First-principles data

| formula | space group | system | functional | result |
|---|---|---|---|---|
| hexagonal Sb$_{2}$Te | P-3m1 | under +3% shear between [11-20] and [1-100] | rVV10 | theoretical band gap 0.00 eV |
| tetragonal Ti$_{4}$WCu$_{3}$ | P4/mmm | biaxial ε$_{∥}$ = -3%, (100) plane | CHGNet 0.3.0 (machine-learned potential) | volume 14.7 Å³ per atom |